First-principles data

1. α-germanium monoselenide, palladium-on-germanium substitution: DD-RSH-CAM ZPL (e⁻ capture at q = 0) 0.79 eV, relaxation energy E_rel (electron capture, initial charge 0) 0.23 eV, average phonon energy for electron capture in charge state 0 20 meV, lower bound on the Huang–Rhys factor S for electron capture in charge state 0 11.4, classical barrier for electron capture by multiphonon emission at a center of charge 0 0.34 eV, PL band maximum ħω_max for radiative capture of a CBM electron in charge state 0 0.56 eV
2. cubic scandia (Ia-3), interstitial molybdenum atom: DD-RSH-CAM (remark: a lower state may be missing; a charge may not be stable; this method missed its lab check on levels) zero-phonon transition energy for hole capture by the q = +2 defect 3.82 eV, reorganization energy for hole capture by the q = +2 defect 0.96 eV, peak emission energy E_em for hole capture at charge +2 (if radiative) 2.87 eV, emission bandwidth at 300 K for hole capture by a center of charge +2 0.66 eV
3. ordered Ga0.75Al0.25P (P-43m), interstitial molybdenum atom, atomically ordered alloy: HSE06 (remark: a lower state may be missing; this method missed its lab check on levels) ZPL (e⁻ capture at q = +1) 1.20 eV, relaxation energy E_rel (electron capture, initial charge +1) 0.16 eV, average phonon energy for electron capture in charge state +1 32 meV, lower bound on the Huang–Rhys factor S for electron capture in charge state +1 4.9, classical barrier for electron capture by multiphonon emission at a center of charge +1 1.73 eV, PL band maximum ħω_max for radiative capture of a CBM electron in charge state +1 1.05 eV
4. YAl3N4 (Cm), rhodium-on-aluminum substitution, chemically ordered alloy, 2a site, 4 N neighbors, mean bond length 1.95 Å: HSE06 zero-phonon transition energy for hole capture by the q = -1 defect 2.14 eV, reorganization energy for hole capture by the q = -1 defect 0.73 eV, mean phonon energy ħω for hole capture at q = -1 64 meV, lower-bound estimate of the Huang–Rhys parameter S for hole trapping in charge state -1 11.5, classical activation energy for non-radiative capture of a hole by the defect with charge -1 0.68 eV, peak emission energy E_em for hole capture at charge -1 (if radiative) 1.41 eV
5. ScAl7N8 (Cm), vanadium (V, which isn't a vacancy) on Sc's site, an ordered alloy: r2SCAN with HSE06 band edges (remark: this method missed its lab check on levels) zero-phonon transition energy for hole capture by the q = 0 defect 2.88 eV, reorganization energy for hole capture by the q = 0 defect 0.67 eV, mean phonon energy ħω for hole capture at q = 0 88 meV, lower-bound estimate of the Huang–Rhys parameter S for hole trapping in charge state 0 7.6, classical activation energy for non-radiative capture of a hole by the defect with charge 0 1.83 eV, emission bandwidth at 300 K for hole capture by a center of charge 0 0.59 eV
6. alpha-tellurium dioxide (P41212), platinum-on-tellurium substitution: DD-RSH-CAM ZPL (e⁻ capture at q = -1) 3.00 eV, relaxation energy E_rel (electron capture, initial charge -1) 1.30 eV, average phonon energy for electron capture in charge state -1 58 meV, lower bound on the Huang–Rhys factor S for electron capture in charge state -1 22.3, classical barrier for electron capture by multiphonon emission at a center of charge -1 0.55 eV, PL band maximum ħω_max for radiative capture of a CBM electron in charge state -1 1.69 eV
7. YAG (Y3Al5O12) (Ia-3d), Pd on Al's site, on the 16a site with 6 O neighbours at a mean 1.92 Å: r2SCAN with HSE06 band edges ZPL (e⁻ capture at q = +1) 3.21 eV, relaxation energy E_rel (electron capture, initial charge +1) 1.27 eV, average phonon energy for electron capture in charge state +1 70 meV, lower bound on the Huang–Rhys factor S for electron capture in charge state +1 18.1, classical barrier for electron capture by multiphonon emission at a center of charge +1 0.75 eV, emission bandwidth at 300 K for electron capture by a center of charge +1 0.75 eV
8. Ga7AlAs8 (F-43m), Ir on Al's site, an ordered alloy: HSE06 (remark: a lower state may be missing) ZPL (e⁻ capture at q = +1) 0.87 eV
9. zircon-type hafnium orthosilicate, silver-on-silicon substitution: HSE06 ZPL (e⁻ capture at q = -1) 4.19 eV, relaxation energy E_rel (electron capture, initial charge -1) 0.89 eV, average phonon energy for electron capture in charge state -1 86 meV, lower bound on the Huang–Rhys factor S for electron capture in charge state -1 10.3, classical barrier for electron capture by multiphonon emission at a center of charge -1 3.09 eV, PL band maximum ħω_max for radiative capture of a CBM electron in charge state -1 3.31 eV
10. Bi3SbTe6 (R-3m), interstitial boron atom, atomically ordered alloy: r2SCAN+rVV10 with HSE06 band edges (remark: a lower state may be missing; this method missed its lab check on levels) zero-phonon transition energy for hole capture by the q = +2 defect 0.36 eV, reorganization energy for hole capture by the q = +2 defect 0.28 eV, mean phonon energy ħω for hole capture at q = +2 12 meV, lower-bound estimate of the Huang–Rhys parameter S for hole trapping in charge state +2 23.5, classical activation energy for non-radiative capture of a hole by the defect with charge +2 0.01 eV
11. ordered Mg0.25Zn0.75Se (P-43m), molybdenum-on-zinc substitution, atomically ordered alloy: HSE06 zero-phonon transition energy for hole capture by the q = 0 defect 1.60 eV, reorganization energy for hole capture by the q = 0 defect 0.38 eV, mean phonon energy ħω for hole capture at q = 0 25 meV, lower-bound estimate of the Huang–Rhys parameter S for hole trapping in charge state 0 15.2, classical activation energy for non-radiative capture of a hole by the defect with charge 0 0.97 eV, peak emission energy E_em for hole capture at charge 0 (if radiative) 1.22 eV
12. hexagonal indium(III) nitride, platinum-on-indium substitution: HSE06 (remark: an unsure finite-size correction; a charge may not be stable; a lower state may be missing; this method missed its lab check on levels) ZPL (e⁻ capture at q = +3) 0.47 eV, relaxation energy E_rel (electron capture, initial charge +3) 0.40 eV, average phonon energy for electron capture in charge state +3 61 meV, lower bound on the Huang–Rhys factor S for electron capture in charge state +3 6.6, classical barrier for electron capture by multiphonon emission at a center of charge +3 0.00 eV